Computed values

Formula; Space group; System; Method; Remark; Result
Ni4Co3Pt; P4/mmm; Cu substituting for Ni (next to 4 Co, 4 Ni and 4 Pt), 25% Cu; SCAN; -; "DOS near E_F (about ±0.4 eV) 0.854 states/eV per atom; DOS spin polarization near E_F -59.43 %; total magnetic moment per cell 7.8 μ_B; highest spin moment of any atom 1.967 μ_B"
Ti6CN5; P2/m; Pb substituting for Ti (site 2 of 4), 1 in 12; GGA-PBEsol; -; DOS near E_F (about ±0.4 eV) 0.412 states/eV per atom
Mo6IrNi; Pm-3; -; r²SCAN; -; DOS near E_F (about ±0.4 eV) 1.091 states/eV per atom
TiW; P2₁/m; neutral tungsten vacancy defect, supercell size: 32 atoms; r²SCAN; -; DOS near E_F (about ±0.4 eV) 1.143 states/eV per atom
germanium (Ge); Ia-3; substitutional antimony, 12.5% Sb substitution; SCAN; -; DOS near E_F (about ±0.4 eV) 0.343 states/eV per atom
RbCu₄S₃; P4/mmm; neutral rubidium vacancy defect, supercell size: 32 atoms; GGA-PBEsol; doubtful; DOS near E_F (about ±0.4 eV) 0.490 states/eV per atom
Laves phase KBi₂; -; -; r²SCAN; doubtful: the k-mesh, or the interpolation on it, may be too coarse; DOS near E_F (about ±0.4 eV) 0.280 states/eV per atom
Ti₂WN₃; C2/m; -; LDA; -; DOS near E_F (about ±0.4 eV) 0.471 states/eV per atom
RuCuAl₄; R-3m; -; GGA-PBE; doubtful: the average over energy may be far from the value at the Fermi level itself, and can even change the other way; DOS near E_F (about ±0.4 eV) 0.378 states/eV per atom
Ta₂TiC₃; P-3m1; neutral carbon vacancy defect (next to 6 Ta), supercell size: 24 atoms; GGA-PBE; -; DOS near E_F (about ±0.4 eV) 0.333 states/eV per atom
PbSiGe₂; P1; neutral germanium vacancy defect (site 3 of 4), supercell size: 32 atoms; r²SCAN; -; DOS near E_F (about ±0.4 eV) 0.232 states/eV per atom
MoVS₄; P-6m2; -; r²SCAN+D3(BJ); -; "DOS near E_F (about ±0.4 eV) 0.168 states/eV per atom; DOS spin polarization near E_F -56.26 %; highest spin moment of any atom 1.002 μ_B"
AgAu; P4/mmm; -; r²SCAN; -; DOS near E_F (about ±0.4 eV) 0.259 states/eV per atom
Pd2Ni2AuIn5; Pm; Mg substituting for In (next to 1 Au, 5 In, 3 Ni and 2 Pd), 20% Mg; LAK; -; DOS near E_F (about ±0.4 eV) 0.455 states/eV per atom
Hf3SnSe8; P-3m1; neutral Se vacancy (next to 3 Hf), 36-atom cell; rev-vdW-DF2; -; DOS near E_F (about ±0.4 eV) 0.143 states/eV per atom
Pt₂Bi₃Sb; R-3; -; LDA; -; DOS near E_F (about ±0.4 eV) 0.325 states/eV per atom